Simulation summary

[HSEsol] monoclinic indium gallium zinc oxide (space group P2/m), Ga(Zn)-Vac(In) associate, with its cations ordered, in its lowest form at each charge (remark: the supercell may bias an open shell's anisotropy; not checked against measurements): slope of the formation energy with tensile biaxial strain in the (001) plane (charge -1, Fermi level at the valence band top) = 45 meV/%, slope of the formation energy with tensile strain under uniaxial stress along [100] (charge -1, Fermi level at the valence band top) = 37 meV/%
[DD-r2SCAN] θ-aluminium oxide (space group C2/m), Vac(Al), in its lowest form at each charge (remark: the supercell may bias an open shell's anisotropy; not checked against measurements): slope of the formation energy with tensile biaxial strain in the (001) plane (charge -1, Fermi level at the valence band top) = 178 meV/%, slope of the formation energy with tensile strain under uniaxial stress along [100] (charge -1, Fermi level at the valence band top) = 8 meV/%
[DD-r2SCAN] cubic indium sesquioxide, N(i), in its lowest form at each charge (remark: the supercell may bias an open shell's anisotropy; not checked against measurements): slope of the formation energy with tensile biaxial strain in the (001) plane (charge +2, Fermi level at the valence band top, minimum over orientations) = -237 meV/%, slope of the formation energy with tensile biaxial strain in the (001) plane (charge +2, Fermi level at the valence band top, maximum over orientations) = -37 meV/%, slope of the formation energy with tensile strain under uniaxial stress along [110] (charge +2, Fermi level at the valence band top, minimum over orientations) = -92 meV/%, slope of the formation energy with tensile strain under uniaxial stress along [110] (charge +2, Fermi level at the valence band top, maximum over orientations) = 17 meV/%
[r²SCAN] β-Ga2O3 (space group C2/m), Tc on Ga's site, in its lowest form at each charge (remark: the supercell may bias an open shell's anisotropy; not checked against measurements): slope of the formation energy with tensile biaxial strain in the (001) plane (charge +2, Fermi level at the valence band top) = -35 meV/%, slope of the formation energy with tensile strain under uniaxial stress along [100] (charge +2, Fermi level at the valence band top) = 18 meV/%
[HSE] alpha-quartz silicon(IV) oxide, Pd(Si), in its lowest form at each charge (remark: the supercell may bias an open shell's anisotropy; not checked against measurements): slope of the formation energy with tensile biaxial strain in the (001) plane (charge +1, Fermi level at the valence band top) = 70 meV/%, slope of the formation energy with tensile strain under uniaxial stress along [100] (charge +1, Fermi level at the valence band top, minimum over orientations) = -1 meV/%, slope of the formation energy with tensile strain under uniaxial stress along [100] (charge +1, Fermi level at the valence band top, maximum over orientations) = 52 meV/%
[r²SCAN] orthorhombic hafnium dioxide (space group Pca21), Ti(Hf)-Vac(O) associate, in its lowest form at each charge (remark: the supercell may bias an open shell's anisotropy; not checked against measurements): slope of the formation energy with tensile biaxial strain in the (001) plane (charge -1, Fermi level at the valence band top) = 23 meV/%, slope of the formation energy with tensile strain under uniaxial stress along [100] (charge -1, Fermi level at the valence band top) = 20 meV/%
[HSE] monoclinic hafnium zirconate (space group Pc), Ga(Hf)-Vac(O) associate, an ordered alloy, in its lowest form at each charge (remark: the supercell may bias an open shell's anisotropy; not checked against measurements): slope of the formation energy with tensile biaxial strain in the (001) plane (charge +2, Fermi level at the valence band top) = 90 meV/%, slope of the formation energy with tensile strain under uniaxial stress along [100] (charge +2, Fermi level at the valence band top) = -5 meV/%
[DD-r2SCAN] beta-Si3N4 (space group P63/m), Zn on Si's site, in its lowest form at each charge (remark: the supercell may bias an open shell's anisotropy; not checked against measurements): slope of the formation energy with tensile biaxial strain in the (001) plane (charge 0) = -254 meV/%, slope of the formation energy with tensile strain under uniaxial stress along [100] (charge 0, minimum over orientations) = -144 meV/%, slope of the formation energy with tensile strain under uniaxial stress along [100] (charge 0, maximum over orientations) = -10 meV/%